Simulation summary

compound	symmetry	system	theory	remark	result
FeB-type titanium monoboride	-	(001) surface, 6.8 Å film	MACE-MPA-0 (machine-learned potential)	-	surface formation energy 3.01 J/m²
TiTaGeSi3	C2, #5	(100) surface, 4.3 Å film	RPBE	-	workfunction 4.21 eV
GeSi5N8	Pm, #6	neutral N vacancy (V_N) (site 5 of 8), 28-atom cell	HSE03	doubtful: the run may have ended in a false, metastable or unconverged electronic or spin state	theoretical widest gap in the density of states around EF 1.820 eV; M_tot per cell 0.000 μB; maximum spin magnetic moment on a single atom 0.000 μB
Ga3AsSb2	Imm2, #44	(010) surface, 12.7 Å film	PBE	doubtful: it includes the strain energy of another functional's geometry	surface formation energy 0.44 J/m²